Calculated properties

hybrid DFT (HSE06) run on scheelite HfGeO₄, Ge-on-Hf antisite finished: charge-state transition level (4+/2+) referenced to the VBM = 0.96 eV, charge-state transition level (4+/2+) under the CBM = 5.28 eV, charge-state transition level (2+/0) referenced to the VBM = 0.99 eV, charge-state transition level (2+/0) under the CBM = 5.25 eV, charge-state transition level (0/2-) referenced to the VBM = 3.72 eV, charge-state transition level (0/2-) under the CBM = 2.53 eV